Computed values

Task: estimate the r2SCAN+U shifted to the HSE06 gap result for Fe<sub>5</sub>O<sub>3</sub>F<sub>7</sub> (space group C2).
Answer: calculated absorption onset energy minus bandgap 0.47 eV, photon energy hν at the 10 per micron onset of direct absorption 2.92 eV, direct contribution to the absorption coefficient at 589 nm 4.0 per μm and theoretical maximum power conversion efficiency of a 0.5 μm thick solar cell from direct absorption 13.4 %

Task: estimate the r2SCAN shifted to the HSE06 gap result for Ga<sub>2</sub>ScBa<sub>3</sub>O<sub>8</sub> (space group C2/m).
Answer: calculated absorption onset energy minus bandgap 0.33 eV, photon energy hν at the 10 per micron onset of direct absorption 2.91 eV, direct contribution to the absorption coefficient at 589 nm 0.00 per μm and theoretical maximum power conversion efficiency of a 0.5 μm thick solar cell from direct absorption 9.0 %

Task: estimate the r2SCAN+rVV10 shifted to the HSE06 gap result for Ga<sub>2</sub>Mg<sub>2</sub>SeS<sub>4</sub> (space group P-3m1).
Answer: calculated absorption onset energy minus bandgap 1.30 eV, photon energy hν at the 10 per micron onset of direct absorption 3.77 eV, direct contribution to the absorption coefficient at 589 nm 0.28 per μm and theoretical maximum power conversion efficiency of a 0.5 μm thick solar cell from direct absorption 11.5 %

Task: estimate the r2SCAN+rVV10 shifted to the HSE06 gap result for LaBiOS2 (space group P4/nmm).
Answer: calculated absorption onset energy minus bandgap 0.00 eV, photon energy hν at the 10 per micron onset of direct absorption 1.76 eV, direct contribution to the absorption coefficient at 589 nm 33 per μm and theoretical maximum power conversion efficiency of a 0.5 μm thick solar cell from direct absorption 32.8 %

Task: estimate the r2SCAN shifted to the HSE06 gap result for Co<sub>3</sub>S<sub>4</sub> (space group C2/m).
Answer: calculated absorption onset energy minus bandgap 0.11 eV, photon energy hν at the 10 per micron onset of direct absorption 1.46 eV, direct contribution to the absorption coefficient at 589 nm 52 per μm and theoretical maximum power conversion efficiency of a 0.5 μm thick solar cell from direct absorption 29.4 %

Q: What does r2SCAN shifted to the HSE06 gap give for TlRuS<sub>2</sub>O<sub>8</sub> (space group C2/m)?
A: The calculated absorption onset energy minus bandgap is 0.38 eV, the photon energy hν at the 10 per micron onset of direct absorption is 3.47 eV, the direct contribution to the absorption coefficient at 589 nm is 0.00 per μm and the theoretical maximum power conversion efficiency of a 0.5 μm thick solar cell from direct absorption is 4.3 %.

Q: What does r2SCAN shifted to the HSE06 gap give for CoCu<sub>2</sub>GeSe<sub>4</sub> (space group I-4)?
A: The calculated absorption onset energy minus bandgap is 0.19 eV, the photon energy hν at the 10 per micron onset of direct absorption is 1.70 eV, the direct contribution to the absorption coefficient at 589 nm is 40 per μm and the theoretical maximum power conversion efficiency of a 0.5 μm thick solar cell from direct absorption is 27.0 %.

Q: What does r2SCAN shifted to the HSE06 gap give for IrBaTeO<sub>6</sub> (space group P312)?
A: The calculated absorption onset energy minus bandgap is 0.09 eV, the photon energy hν at the 10 per micron onset of direct absorption is 2.02 eV, the direct contribution to the absorption coefficient at 589 nm is 11 per μm and the theoretical maximum power conversion efficiency of a 0.5 μm thick solar cell from direct absorption is 21.2 %.